Calculated properties

r2SCAN gives tetragonal Mn2Co5Si12 in No. 123 a crystallographic density Dx of 5.23 g/cm3, an E_compound − E_competing phases of 42 meV per atom, a cohesive energy Ec of 4.88 eV atom⁻¹ and a total DOS at the Fermi energy of 0.26 per eV per atom.
the study of doping limits (r2SCAN, against HSE06's band edges) gives CaCu2ZrO4 in Pbcm an n-type pinning energy below the CBM of 1.95 eV.